r2SCAN+rVV10 run on Cl on S's site with added H near the interface of amorphous HfO2 on monolayer MoS2, 1.3 Å from interface 1, on the MoS2 monolayer side (remark: one site in one model; includes a wider rearrangement of the stack; a broken-symmetry spin state; its depth differs with its charge; not checked against measurements) finished: H binding energy at fixed charge state q = -2 (free-atom reference, positive = bound) = 1.56 eV, binding energy (positive if bound) relative to a free H atom (Fermi level at the CBM of monolayer MoS2) = 2.16 eV
HISS run on Si dangling-bond site (backing atoms Si, Si, O) with incorporated hydrogen in the vicinity of the interface of HfO2 with (001)-oriented Si, 0.5 Å below the upper HfO2/Si(001) interface (interface 1), in the Si (remark: one site in one model; a lower structure may be missing; the same calculation in HSE06 missed its lab check) finished: H binding energy at fixed charge state q = 0 (free-atom reference, positive = bound) = 3.67 eV, H detachment energy to a free atom (electron chemical potential at the Si valence band top, positive if bound) = 3.25 eV, hydrogen binding energy referenced to the free atom for a Fermi level in the middle of the silicon band gap (positive when bound) = 3.67 eV, binding energy relative to an isolated H atom with the Fermi level at the Si conduction band minimum (positive = bound) = 3.63 eV